DFT results

crystal, space group, system, functional, result
Sn₃Bi₂Sb₆ (tin bismuth antimonide), R3̄m, -, r2SCAN+rVV10, ρλ figure of merit along the worst transport axis 53.5 ×10⁻¹⁶ Ω m²
CsLiLa₂Se₄ (cesium lithium lanthanum selenide), Cmcm, -, r2SCAN+rVV10, ⟨q_Bader⟩(Cs) 0.79 e; ⟨q_Bader⟩(Li) 0.87 e; ⟨q_Bader⟩(La) 1.85 e; ⟨q_Bader⟩(Se) -1.34 e
CoF₅FrOTi, Imma, -, r2SCAN+U shifted to the HSE06 gap, direct-transition absorption onset at α = 1 × 10⁴ cm⁻¹ 3.79 eV; calculated absorption onset energy minus bandgap 0.17 eV; direct-transition absorption onset at α = 10 × 10⁴ cm⁻¹ 4.58 eV; 589 nm absorption coefficient due to k-conserving transitions 0.00 per μm; ideal PCE at 0.5 μm absorber thickness (direct transitions only) 0.4 %
Sc₂Ni₁₅Cu₂ intermetallic, R3̄m, -, r2SCAN, m(Sc) -0.12 μ_B
MgHgTe₂ (magnesium mercury telluride), I4̄2d, -, r2SCAN+rVV10, average Bader volume of Mg 7.6 Å^3; average Bader volume of Hg 29.7 Å^3; average Bader volume of Te 49.4 Å^3
Sc₄Pt₂Sn intermetallic, P6₃/mmc, -, r2SCAN, real part ε1 of the complex permittivity for 633 nm light 0.22; absorptive part ε2 of the complex permittivity for 633 nm light 12
OsOF3, Cmcm, -, r2SCAN+rVV10, net magnetic moment μ 0.00 μ_B/atom
Zr₂RhZn intermetallic, P4/mmm, -, r2SCAN, ⟨q_Bader⟩(Zr) 1.40 e; ⟨q_Bader⟩(Rh) -1.85 e; ⟨q_Bader⟩(Zn) -0.95 e
SrIn₂SnBi₂ intermetallic, Pmc2₁, -, r2SCAN+rVV10, D(EF) 0.28 per eV per atom
Cl₃La₂O₄Ta, Pmmn, -, r2SCAN, electron DOS mass mde 4.0 m0; effective density of states for electrons at T = 300 K 2e+20 cm^-3; ΔE to next CB 0.00 eV; mh* 5.8 m0; hole DOS effective mass 5.3 m0; Nv at 300 K 3e+20 cm^-3
AsLa₆Se₅, C2/m, -, r2SCAN+rVV10, ε2 at 0.5 eV excluding the intraband (Drude) term 4.3; ε2 at 0.75 eV excluding the intraband (Drude) term 2.1; ε2 at 1 eV excluding the intraband (Drude) term 1.5; ε2 at 1.25 eV excluding the intraband (Drude) term 1.1; ε2 at 1.5 eV excluding the intraband (Drude) term 1.4; ε2 at 2 eV excluding the intraband (Drude) term 1.9
Y₂InNpO₈ (yttrium indium neptunium oxide), Cmmm, recoil-free γ-ray resonance absorption by neptunium-237, r2SCAN, Np isomer shift δ (vs. NpAl₂) -82 mm/s; eQV_zz(Np) 64.82 mm/s; electric field gradient Vzz at Np 33.1 ×10²¹ V/m²; electric field gradient asymmetry η at the neptunium nucleus 0.86
MgFePt₂ intermetallic, P4/mmm, -, r2SCAN, ε2 at 3 eV excluding the intraband (Drude) term 15; ε2 at 5 eV excluding the intraband (Drude) term 5.9
La₃O₇Sb, P1̄, -, r2SCAN + SOC, spin splitting of the valence band 0.00 meV; valence-band spin-splitting coefficient α 0.00 eV Å; energy separation of the spin-split conduction bands 0.00 meV; k-linear conduction-band spin-splitting coefficient 0.00 eV Å
RbKLiI₃ (rubidium potassium lithium iodide), C2/m, -, r2SCAN+rVV10, ΔE_hull 69 meV atom⁻¹; cohesive energy (E_coh) 2.82 eV/atom; volumetric mass density 3.48 g/cc; energy of formation including the spin-orbit interaction -1.514 eV/atom
NaBaInS₃ (sodium barium indium sulfide), Cmcm, -, r2SCAN+rVV10, conduction-band effective mass 0.45 m0